DFT results

crystal & symmetry & system & functional & electron affinity [eV] & measured \\
\hline
cubic LaNiBi & F-43m & (100) surface, outermost layer Ni, subsurface LaBi, from the bulk band edges & r²SCAN & 3.4 & - \\
monoclinic MoO3 & Pc & (10-1) surface, outermost layer half a plane of O, subsurface O, from the bulk band edges & HSE06 & 5.7 & MoO3 (Pnma): electron affinity 6.4 eV \\
monoclinic SnGeS3 & P21/c & (110) surface, outermost layer Sn, subsurface S, from the bulk band edges & HSE06 & 3.2 & - \\
double perovskite Ba2NiMoO6 & Fm-3m & (111) surface, ending in half a plane of Ni over BaO3, from the bulk band edges & r2SCAN+U & 2.1 & - \\